Computed values

[DFT (PBEsol)] GaBP2 [P3m1], +3.6% biaxial strain in the (0001) plane: lattice constant a = 3.614 Å, lattice constant c = 5.855 Å, density = 3.573 g/cm³, mean distance to the nearest neighbour = 2.104 Å, shortest distance from P to its first shell of neighbours = 1.979 Å, longest distance from P to its first shell of neighbours = 2.342 Å